Crystal & Space group & System & Method & Remark & Density of states within about 0.2 eV of the Fermi level [states/eV per atom] \\
\hline
MnFeCo & P3m1 & (11$\bar{2}$0) slab, 4.8-Å-thick slab & PBE & doubtful & 1.766 \\
ordered W$_{0.5}$Mo$_{0.5}$ & - & slab cut parallel to the (001) plane, thickness ≈ 13 Å, indexed as {110} in the underlying cubic cell, Ta substituted for the outermost Mo & PBEsol & doubtful: the average over energy may be far from the value at the Fermi level itself, and can even change the other way & 0.705 \\
NbW & Cmmm & (100) slab, 6.4-Å-thick slab & WC & - & 1.824 \\
MoRuNi & C2/m & - & WC & - & 1.066 \\